| Crystal | Symmetry | Case | Theory | Remark | Effective defect formation energy in the stoichiometric compound at low temperature [eV] |
|---|---|---|---|---|---|
| Mo3Al8 | C2/m, #12 | added Mo atom, on the Al sublattice, displacing the host Al, monoclinic cell with β = 101° | r2SCAN + dilute-defect thermodynamics | not checked against measurements | 5.75 |